[ωB97M-V/C-PCM//B3LYP-D4] breaking of the Ti-O bond in a cluster model of TiO2, Ti(OH)F2-OTi(OH)3, on reaction with HCl in the aqueous phase, extra explicit H2O: 3, etchant: 1 mol/L, preassociated, pathway: metal binds incoming ligand first (remark: this method missed its lab check; includes the metal's uptake of water; the metal may hold too few waters; forms with a further bridge, which can be much lower, were left out): reactant-complex free energy at 25 °C, referenced to the free reactants = -50.4 kJ mol⁻¹, intermediate free energy referenced to the free reactants (bond not yet broken, entering group other than water bonded to the metal, 25 °C) = -37.9 kJ mol⁻¹, ΔG of TS2 vs. separated reactants (Ti–O cleavage, 25 °C) = -18.7 kJ mol⁻¹, ΔG(separated reactants → product complex) at 25 °C = -37.6 kJ mol⁻¹
[rev-vdW-DF2] rutile GeO2, clean (110) surface, ordered monolayer of the sulfonic acid C6H6O3S (R-SO3H → RSO3* + H*, R = phenyl, H* on a surface anion), molecular coverage 3.74 nm⁻², 2 per periodic cell (remark: this kind of calculation missed its lab check; sensitive to the slab's thickness): d_SAM (top uncoated-surface atom to top adsorbate atom, excl. H) = 5.4 angstrom
[HSE06 on r²SCAN+rVV10 geometries] ML PtSe2 atop polar ML CuBiP2Se6, √3×√3 supercell stacked on 1×1 with a 30° rotation, lattice mismatch taken up by the polar layer, whose dipole points towards the PtSe2 on its side with Cu (remark: not checked against measurements): computed energy band gap = 1.73 eV
[transition-state theory on HSE06-D3(BJ)//r²SCAN+rVV10] unpassivated Si(111)-2×2 with adatoms and rest atoms, etch step CF4(g) → CF3 (on 1 Si) + F (on 1 Si), with the surface's Si-Si parted (CF4 breaking its C-F bond), 1.54 nm² slab cell (remark: not checked against measurements; a spin crossing wasn't calculated): base-10 logarithm of the forward rate per unoccupied site in s⁻¹, from the gas at 1 Torr, 25 °C = -24.5, base-10 logarithm of the forward rate per unoccupied site in s⁻¹, from the gas at 1 Torr, 250 °C = -12.5, base-10 logarithm of the forward rate per unoccupied site in s⁻¹, from the gas at 1 Torr, 600 °C = -6.0, log10(k/s⁻¹) from the adsorbed state at 25 °C = -16.9, log10(k/s⁻¹) from the adsorbed state at 250 °C = -4.2
[r²SCAN+rVV10] α-cristobalite SiO2(101) surface with 2.4 trimethylsiloxy and 2.4 OH groups per nm², gain peak (mostly the antisymmetric C-H stretch of CH3 bonded to Si) in the infrared difference spectrum (after less before, reacting groups only, field normal to the surface, 20 cm-1 line width) of the step O-H* + SiMe3(NMe2) → O-SiMe3* + HNMe2, 1.6 nm² per periodic cell (remark: not checked against measurements; one of several forms of this termination; the product may have lower forms): ΔI_IR gained per cell (equal-height single line) = 4.8 km/mol
[r²SCAN on HSE06 geometries] monoclinic ZrO2 (space group P21/c), C on O's site next to Si on Zr's site, charge -1, spin 1/2, on the O site with 4 Zr at a mean 2.21 Å, about C1 symmetry, nucleus: O with 3 Zr at 2.07 to 2.13 Å, 2.58 Å from the atom with the most spin (remark: this charge is never the stable one): electric quadrupole interaction constant eQV_zz/h of O-17 = 1.37 MHz, Voronoi spin population of the atom = 0.075 electrons
[r²SCAN+rVV10] tetragonal (P4mm) BaTiO3(001) sandwiched between short-circuited Pt(001) electrodes, 25 cation layers with BaO termination, fcc Pt coherently strained to the film in-plane, ideal abrupt interfaces, single domain, interface at the tail of P (remark: not checked against measurements): areal density of O(film)–Pt(electrode) contacts = 6.4 per nm², min. contact length (film O to electrode Pt) = 2.10 angstrom, mean interfacial bond length between film O and electrode Pt = 2.10 angstrom, areal density of Ba(film)–Pt(electrode) contacts = 31.8 per nm², min. contact length (film Ba to electrode Pt) = 2.89 angstrom, mean interfacial bond length between film Ba and electrode Pt = 3.55 angstrom
[B3LYP-D4/C-PCM with no outer waters] Cr(C2HO4)(H2O)4²⁺ (aq), octahedral, quartet, ligand bound by 2 carboxyl O, protonated at carboxyl O; ligand, in any protonation state: oxalate: maximum harmonic vibrational wavenumber = 3783 cm^-1
[r²SCAN+rVV10] hydroxylated β-Ga2O3 substrate, (010) face, OH site density 5.8 nm^-2 (terminal) and 5.8 nm^-2 (bridging), reaction O-H* + O-GaCl2* → (O)2GaCl* + HCl (later ligand exchange; following O-H* + GaCl3 → O-GaCl2* + HCl; the grafted Ga is bonded to one O and two OH of the surface), in-plane supercell area 1.37 nm² (remark: this method missed its lab check on barriers; a lower path may exist; the saddle may be that of another motion): activation barrier = 1.48 eV, E_b,rev referenced to the adsorbed products = 0.11 eV, overall barrier height, largest energy difference between any state and a later, higher one, counting desorption = 1.81 eV
[HISS] m-hafnia, substitutional Nb impurity at the Hf site next to a substitutional Si impurity at the Hf site, spin magnetic moments of 0 and 1 μB in charge states +1 and 0, respectively (remark: this method missed its lab check): (+/0) level relative to the valence band maximum = 4.46 eV, (+/0) level's depth below the conduction band minimum = 2.11 eV
[transition-state theory with Eckart tunneling on r²SCAN-D4//ωB97X-D3(BJ)] gas-phase abstraction Rh(MeCp)(chd) + CH3 → Rh(cyclo[CH2CHCHCHCHCH])(MeCp) + CH4, chd: 1,3-cyclohexadiene (remark: not checked against measurements): log10 k at 100 °C (high-pressure limit, k in cm³ molecule⁻¹ s⁻¹) = -14.6, log10 k at 200 °C (high-pressure limit, k in cm³ molecule⁻¹ s⁻¹) = -14.4, log10 k at 300 °C (high-pressure limit, k in cm³ molecule⁻¹ s⁻¹) = -14.1, log10 k at 400 °C (high-pressure limit, k in cm³ molecule⁻¹ s⁻¹) = -14.0
[rev-vdW-DF2] substitutional Ir at a top-layer Al site of the Al-terminated NiAl(100) surface: vertical position of Ir above the clean surface's outermost atoms = -0.01 angstrom, shift of Ir from its lattice site = 0.01 angstrom, d_min(Ir–Al) = 2.59 angstrom, d_min(Ir–Ni) = 2.64 angstrom, Bader charge on Ir = -1.90 e, maximum relaxation distance of any host atom = 0.29 angstrom
[r²SCAN+rVV10//rev-vdW-DF2] B–H bond scission of BH* to B* + H* over Ir(100) (remark: not checked against measurements): reaction energy with each species adsorbed separately = -0.60 eV
[RPBE//rev-vdW-DF2] adsorbed Mo(C6H6)2 on Mo(321) with preadsorbed CO at 6.6 per nm², slab cell with a surface area of 1.67 nm² (remark: the same calculation in rev-vdW-DF2 missed its lab check on clean surfaces; a bond is so stretched that an adsorbate may be little more than its pieces): adsorption energy, with more negative values meaning stronger binding = 0.20 eV
[DFT (r2SCAN)] amorphous oxide of Ga and Zn in the atomic ratio 1:5, O atom (bonded to 1 Ga and 3 Zn; 3.53 Å from the defect) at an O vacancy (charge +2; the missing O was bonded to 1 Ga and 2 Zn; nearest metals Ga at 2.4 Å, Zn at 2.7 Å, Zn at 2.7 Å, Zn at 2.7 Å and Zn at 2.8 Å) (remark: such values missed their lab check; a learned potential made the glass): C_Q (e²qQ/h) of ¹⁷O = 4.29 MHz, electric field gradient asymmetry parameter = 0.74
[DFT (r2SCAN)] amorphous oxide of In and Zn in the atomic ratio 1:1, In atom (bonded to 6 O; 3.76 Å from the defect) at an O vacancy with one H 4.6 Å away (charge -1; as H on metal; the missing O was bonded to 3 In and 1 Zn; the metals nearest to the vacant site are In at 1.7 Å, In at 2.3 Å, In at 2.5 Å, In at 2.5 Å and Zn at 3.5 Å) (remark: not checked against measurements; a learned potential made the glass; it may ionize in a larger cell; metals trap two of the electrons, and in HSE06 such forms are almost never as stable as charge +1; without the cell's charged background, about 0.2 eV higher per unit of positive charge; with the core hole its sign may differ): ΔE_B(In 1s, initial state) with respect to the pristine-film In average = -0.14 eV, In 1s binding energy shift in the initial-state approximation, relative to the same atom without the defect = -0.01 eV
[harmonic transition-state theory on r²SCAN+rVV10//rev-vdW-DF2] reaction IrCl(CO)3* → Ir(CO)3* + Cl* on Si-terminated IrSi(011) (axes b < a < c) precovered with 3.8 N(CH3)2 per nm², slab cell with a surface area of 1.57 nm² (remark: the same calculation in rev-vdW-DF2 missed its lab check on clean surfaces' barriers; it may split as it lands; may be too fast, as any rise to the separated fragments isn't counted): log10 of the forward rate constant in s⁻¹ at 200 °C = 11.8, log10 of the forward rate constant in s⁻¹ at 300 °C = 11.9, log10 of the forward rate constant in s⁻¹ at 400 °C = 11.9
[RPBE//rev-vdW-DF2] CoH(PF3)4 on Co/Si-terminated CoSi(100) with 3.8 preadsorbed I atoms/nm², slab cell with a surface area of 1.56 nm² (remark: the same calculation in rev-vdW-DF2 missed its lab check on clean surfaces; the search may have missed a lower arrangement of the layer): adsorption energy, with more negative values meaning stronger binding = 0.44 eV, E_ads − E_ads(clean surface), positive if weaker = -0.14 eV
[LAK on r²SCAN geometries] amorphous mixed oxide of indium, gallium and zinc in the atomic proportions 3:1:2, H on metal at an O vacancy holding one H (charge -1; with two electrons trapped on metals) (remark: such values missed their lab check, which had only other elements; a learned potential made the glass; most sites may ionize in a larger cell; some sites aren't minima in HSE06; some sites include a lasting rearrangement of the glass; most sites are probably less stable than at charge +1): absolute ²H quadrupole coupling constant C_Q, averaged over 22 sites = 0.059 MHz, smallest absolute ²H quadrupole coupling constant C_Q among 22 sites = 0.038 MHz, upper end of the range of ²H C_Q magnitudes at 22 sites = 0.091 MHz, 1σ spread in the magnitude of C_Q(²H) across 22 sites = 0.016 MHz, ²H NQCC magnitude abs(C_Q), averaged over the 5 sites where it is bonded to 2 In = 0.055 MHz, mean magnitude of the nuclear quadrupole coupling constant C_Q of ²H over the 6 sites bonded to 1 In and 1 Zn = 0.062 MHz
[r²SCAN+rVV10] 4H-SiC(0001) slab whose top-layer Si atoms are each capped with a single H, etch step (*C)3Si• + HCl(g) → (*C)3SiCl + H(g) (the dangling bond taking Cl from HCl), A_cell = 0.98 nm² (remark: on the hexagonally stacked one of this polytype's two terraces): zero-point energy correction to the barrier relative to the adsorbed reactant = -0.10 eV, zero-point energy difference, transition state minus isolated reactants = -0.08 eV, change in zero-point energy upon adsorption, before reaction = 0.02 eV, zero-point energy correction to the reaction energy from separated reactants to separated products = -0.13 eV
[transition-state theory on RPBE with PBEsol's prefactor] single In adatom at a square-microfacet (A-type) step on the Rh(111) surface (remark: the same calculation in r2SCAN+rVV10 missed its lab check on barriers): Γ_hop per path for step descent at 25 °C = 1.9e+08 s⁻¹, Γ_hop per path for step descent at 100 °C = 1.1e+09 s⁻¹, Γ_hop per path for step descent at 250 °C = 7.8e+09 s⁻¹, Γ_hop per path for step descent at 400 °C = 2.4e+10 s⁻¹
[DFT (r2SCAN)] NiSi2 (nickel disilicide) (space group Fm-3m), Pd diffusion via vacancies, at a Si lattice site with a paired Si vacancy, rich limits bounded by the pure elements or by spontaneously forming vacancies, no competing compounds included (remark: this method missed its lab check; a lower, disordered structure isn't counted; may not be converged with the cell's size; diffusion in real samples may be far faster): diffusion activation energy at the equilibrium vacancy concentration under Ni-rich conditions = 2.03 eV, diffusion activation energy at the equilibrium vacancy concentration under Si-rich conditions = 2.20 eV
[HSE06 ΔSCF on r²SCAN+rVV10 geometries] Ge(100)-(2×1):H with H–Ge–Ge–H dimers, F atom (bonded to Ge of the surface; 0.1 Å above the adsorbate-free surface's top heavy atom) of reacted ClF3 (split into ClF (on H) and 2 × F (on Ge)), surface concentration Γ = 0.78 nm⁻² (remark: not checked against measurements; other products may be lower): F 1s binding energy shift with respect to the mean F bonded to Cl in the free ClF3 molecule (3 atoms) = -4.55 eV
[DFT (r2SCAN)] MgO (magnesium oxide) (space group Fm-3m), substitutional Nb impurity at the Mg site, spin magnetic moments of 0 and 1 μB in charge states +3 and +2, respectively: generalised configuration coordinate offset ΔQ between the +3 and +2 charge states = 1.07 amu^½ Å, max. atomic displacement, +3/+2 = 0.10 angstrom
[r²SCAN on HSE06 geometries] HfSiO4 (hafnium silicate) (space group I41/amd), substitutional Al impurity at the Si site next to a substitutional N impurity at the O site, charge +1, spin 1/2, about C1 symmetry, nucleus: Si with 4 O at 1.60 to 1.75 Å, 2.55 Å from the atom with the most spin (remark: this charge is never the stable one; the isotropic part lacks core polarization): ²⁹Si Fermi contact term = -26.8 MHz, A_dip(²⁹Si) (A∥ = A_iso + 2A_dip) = -3.16 MHz
[DFT (r2SCAN)] amorphous In-Ga-Zn oxide (In:Ga:Zn = 3:2:1), 19 non-hydroxyl O atoms (those within 4 Å of the defect) at an O vacancy holding two H (charge +2; as one H on metal and a hydroxyl; the missing O was bonded to 2 In and 2 Ga; nearest metals Ga at 1.7 Å, In at 2.3 Å, In at 2.4 Å, Ga at 2.6 Å and In at 3.5 Å) (remark: not checked against measurements; a learned potential made the glass; without the cell's charged background, about 0.2 eV higher per unit of positive charge): mean initial-state O 1s core-level shift (CLS) in binding energy vs. the same atoms without the defect = 0.25 eV
[DFT (r2SCAN)] amorphous oxide of Ga and Zn in the atomic ratio 5:1, O atom (neighbours Ga at 1.83 Å (which has 4 O), Zn at 1.91 Å (3 O), Ga at 1.99 Å (5 O); 2.87 Å from the defect) at an O vacancy holding one H (charge +1; as H on metal; the missing O was bonded to 2 Ga and 1 Zn; nearest metals Ga at 2.0 Å, Ga at 2.0 Å, Zn at 2.6 Å, Ga at 3.1 Å and Ga at 3.3 Å) (remark: not checked against measurements; a learned potential made the glass; without the cell's charged background, about 0.2 eV higher per unit of positive charge; with the core hole its sign may differ): ΔE_B(O 1s, initial state) with respect to the pristine-film O average = 0.31 eV, O 1s binding energy shift in the initial-state approximation, relative to the same atom without the defect = 0.45 eV
[DFT (r2SCAN)] substitutional nitrogen (N_O) near the interface in an amorphous HfO2-on-InGa3Zn2O8 stack, both layers amorphous, in the amorphous InGa3Zn2O8, 0.6 Å away from interface 1 (remark: one site in one model; a metastable level in HSE06; the glass itself may hold the carrier; includes a wider rearrangement of the stack; an unsure charge correction; the same calculation in HSE06 missed its lab check): (+5/+4) charge transition level above the VBM of amorphous InGa3Zn2O8 = 0.88 eV
[DFT (r2SCAN)] amorphous mixed oxide of indium, gallium and zinc in the atomic proportions 1:3:6, Zn atom (bonded to 3 O; 3.03 Å from the defect) at an O vacancy holding two H (charge +2; as one H on metal and a hydroxyl; the missing O was bonded to 2 Ga and 1 Zn; nearest metals Ga at 1.8 Å, Ga at 1.9 Å, Zn at 2.6 Å, Zn at 3.2 Å and Ga at 3.4 Å) (remark: not checked against measurements; a learned potential made the glass; without the cell's charged background, about 0.2 eV higher per unit of positive charge; with the core hole its sign may differ): ΔE_B(Zn 1s, initial state) with respect to the pristine-film Zn average = 0.57 eV, Zn 1s binding energy shift in the initial-state approximation, relative to the same atom without the defect = 0.07 eV
[ωB97M-V with measured sublimation enthalpies] the reaction Ru(acac)2(CO)2(g) + 2 BH3(g) → Ru(s) + 2 BH2OC(CH3)(CHC(CH3)(O))(g) + 1/3 CHCCHCO(g) + 2/3 HCHO(g) + 1/2 O2(g), acac: acetylacetonate (remark: this method missed its lab check): reaction enthalpy at 298 K = -0.64 eV
[transition-state theory on HSE06-D3(BJ)//r²SCAN+rVV10] amorphous Si3N4 with F and NH surface densities of 4.3 and 4.3 nm⁻², respectively, etch step (*N)2(*NH)SiF + HF(g) + NH3(g) → (*N)(*NH)SiF2 + *NH + NH3(g) (HF breaking the Si-N back bond (to *N), with NH3 as the proton's relay), Si center, neighbors before reaction F (1.59 Å), N (1.69 Å), N (1.80 Å) and N (1.84 Å), scission of the 1.84 Å bond, 1.16 nm² cell (remark: r2SCAN+rVV10 missed its lab check on barriers; its edge-sharing tetrahedra may be unusually reactive; one patch of a glass that a learned potential made; one site of one small amorphous model; the surface is metastable, as it has a lower form): log10(k/s⁻¹) for barrier crossing from the adsorbed state at 25 °C = 4.5, log10(k/s⁻¹) for barrier crossing from the adsorbed state at 250 °C = 7.9, log10(k/s⁻¹) for barrier crossing from the adsorbed state at 600 °C = 9.7
[DLPNO-CCSD(T)/CBS//B3LYP-D4 plus ωB97M-V/SMD solvation] aqueous oxidation of the Si-H bond in Si(OH)3-H by H2O2 with HF, +3 explicit H2O, [preassociated etchant] = 1 M, stepwise oxidation (remark: this method missed its lab check; the change with temperature is unreliable): common logarithm of the transition-state theory (TST) rate per bond per second with 1 molar pre-associated etchant at 80 °C = -6.1